| formula | space group | theory | shear modulus of elasticity [GPa] | elastic modulus [GPa] | Poisson coefficient | density [g/cc] | bulk modulus B [GPa] | universal anisotropic index |
|---|---|---|---|---|---|---|---|---|
| CaPtGeO₆ | P3̄1c, trigonal | r²SCAN | 56.0 | 145 | 0.30 | 6.00 | 106 | 0.81 |